First-principles data

1. non-crystalline InGaZnO4, Zn atom (bonded to 5 O; 2.88 Å from the defect) at interstitial H (charge -1; as a hydroxyl; nearest metals Zn at 2.4 Å, Zn at 2.4 Å, Zn at 2.4 Å, Zn at 2.9 Å and Zn at 3.0 Å): DFT (r2SCAN) (remark: not checked against measurements; a learned potential made the glass; metals trap two of the electrons, and in HSE06 such forms are almost never as stable as charge +1; includes a lasting rearrangement of the glass; without the cell's charged background, about 0.2 eV higher per unit of positive charge; with the core hole its sign may differ) Zn 1s BE shift (initial state only) vs. mean Zn BE of the defect-free film -0.24 eV, change in the atom's initial-state Zn 1s binding energy on introducing the defect -0.26 eV